First-principles data

CuAu-ordered Ga0.5Al0.5N in P-4m2 by LDA → hole effective mass mh* harmonically averaged over directions 0.537 m_e